According to PBEsol, fluorine diffusing along a symmetric Σ3 (112)[11̄0] tilt boundary in FCC aluminum (remark: the same calculation in r2SCAN missed its lab check) has a migration barrier of the pair of substitutional F and a vacancy on Al sites (along [1-10]) of 0.53 eV, a migration barrier of the pair of substitutional F and a vacancy on Al sites (along [11-1]) of 0.78 eV, a migration barrier of the interstitial F (along [1-10]) of 0.18 eV and a migration barrier of the interstitial F (along [11-1]) of 0.64 eV.